First-principles data

When Y4CaS6 [Cmcm] is calculated with r²SCAN, the reflectance at a wavelength of 450 nm is 13 %, the reflectance at a wavelength of 550 nm is 12 %, the reflectance at a wavelength of 633 nm is 20 % and the reflectance at a wavelength of 650 nm is 21 %.